Simulation summary

ordered WS1.25Se0.75 in Cm, no. 8, ordered Cm structure with 55% unlike-atom pairs / GFN1-xTB (tight binding) / relative energy taking the Cm atomic ordering with 45% unlike-species pairs as zero -0.055 meV atom⁻¹